Relaxed structures from a DFT study of a free-standing (100) film of 8 cation layers cut from tetragonal (P42/nmc) ZrO2; indexed on a 3.6 × 3.6 × 5.2 Å cell, with 4 H2O taken up on each face per 37 Å² cell

They can include metastable forms, forms that only their symmetry keeps from distorting, and reference structures, such as a clean host or a free molecule. Many lattices were held, and may come from another functional. Learned potentials proposed many of the starting structures, and made any amorphous part.

A film (16 H, 40 O and 16 Zr atoms), relaxed in r2SCAN+rVV10:
72
Lattice="5.2038 0 0 0 7.1895 0 0 0 32.2" pbc="T T F"
H 0.603 0.753 6.985
H 4.589 4.358 6.987
O 5.147 1.454 7.118
O 0.047 5.057 7.122
H 4.288 1.009 7.23
H 2.569 2.976 7.18
H 0.905 4.609 7.231
H 2.622 6.559 7.185
O 2.466 0.183 7.678
O 2.725 3.788 7.676
H 0.648 1.973 8.55
H 4.549 5.571 8.558
O 1.176 2.09 9.386
O 4.019 5.685 9.393
Zr 2.589 0.129 9.721
Zr 2.606 3.728 9.719
O 3.723 1.85 9.865
O 1.471 5.444 9.876
O 1.239 0.344 11.306
O 3.961 3.934 11.297
Zr 5.116 1.935 11.363
Zr 0.081 5.529 11.385
O 1.356 3.463 11.556
O 3.848 7.067 11.553
O 3.913 2.028 13.049
O 1.336 5.615 13.039
Zr 2.619 0.071 13.277
Zr 2.598 3.665 13.274
O 1.356 1.712 13.499
O 3.899 5.298 13.476
O 3.92 0.226 14.894
O 1.298 3.828 14.895
Zr 0.029 1.828 15.069
Zr 5.183 5.422 15.079
O 3.893 3.423 15.25
O 1.319 7.013 15.248
O 1.289 1.975 16.726
O 3.918 5.57 16.728
Zr 2.628 3.569 16.904
Zr 2.576 7.165 16.909
O 3.889 1.578 17.089
O 1.315 5.17 17.092
O 1.264 0.1 18.494
O 3.927 3.696 18.5
Zr 5.187 1.732 18.704
Zr 0.015 5.327 18.707
O 1.287 3.362 18.937
O 3.905 6.957 18.934
O 3.951 1.917 20.417
O 1.261 5.514 20.416
Zr 2.52 3.464 20.606
Zr 2.691 7.058 20.614
O 1.361 1.461 20.69
O 3.853 5.056 20.69
O 1.145 3.556 22.129
O 4.069 7.151 22.132
Zr 0.031 1.664 22.267
Zr 5.184 5.258 22.268
O 3.808 3.304 22.583
O 1.405 6.898 22.587
H 3.306 3.246 23.445
H 1.908 6.838 23.448
O 0.241 1.711 24.306
O 4.976 5.298 24.307
H 0.379 0.878 24.773
H 1.75 2.537 24.761
H 4.837 4.465 24.771
H 3.464 6.122 24.763
O 2.629 2.954 24.923
O 2.584 6.538 24.923
H 3.202 2.233 25.215
H 2.011 5.815 25.211
